tetragonal AlCr2Mn3 (space group P4/mmm, #123) was studied in DFT (r2SCAN), where its formation enthalpy equals 0.12 eV/atom.